Simulation summary

Task: estimate the PBEsol result for CdHgSTe [No. 160] (-1% isotropic strain within the (0001) plane).
Answer: volume per atom 29 Å³ per atom

Q: What does PBEsol give for Ge3Si3N8 [R3] (+3% uniaxial strain along [0001], other dimensions held)?
A: The strain energy is 12.29 meV atom⁻¹ and the stress along the uniaxial loading direction (positive for tension) is 12.96 GPa.